Computed values

Q: What does DFT (r2SCAN) give for GaAl$_{2}$B$_{3}$N$_{6}$ (space group No. 156) (sheared by +1.5% between the [11$\bar{2}$0] and [1$\bar{1}$00] axes) (remark: without LO-TO splitting)?
A: The maximum zone-center phonon frequency (no LO-TO splitting) is 1228 cm⁻¹.

Q: What does DFT-PBE give for KNaCo4Se4 (space group C2/m) (-0.75% biaxial strain in the (001) plane)?
A: The V/N is 19 Å3/atom.

Q: What does DFT-PBE give for Zr2CrB2 (space group P4/mbm) (spins ferromagnetic)?
A: The E$_{form}$ is -0.5 eV per atom.

Task: estimate the vdW-DF-cx result for AuIn2 (space group R3m).
Answer: D(E) averaged from about 0.2 eV below to about 0.2 eV above E$_{F}$ 0.437 states/eV per atom and mean Fermi velocity ⟨v$_{F}$⟩ 10.58 10⁵ m/s

Q: What does GFN1-xTB (tight binding) give for YGa$_{3}$O$_{6}$ (space group No. 146) ((0001) biaxial strain, ε = -3%)?
A: The V/N is 9 Å3/atom.

Task: estimate the PET-MAD-S 1.6+D3(BJ) (machine-learned potential) result for Y$_{5}$AlP$_{6}$ (space group No. 187).
Answer: E$_{form}$ -1.3 eV per atom

Q: What does r2SCAN+D3(BJ) give for ordered Mg$_{0.5}$Zn$_{0.5}$Cl$_{2}$ (space group No. 115) (under uniaxial strain of +2% in the [110] direction)?
A: The CBM effective mass is 0.45 m₀.

Q: What does GLLB-SC give for YAgSTe (space group No. 25) ((001) biaxial strain, ε = +1%)?
A: The hole conductivity effective mass (directional harmonic mean) is 0.634 m₀.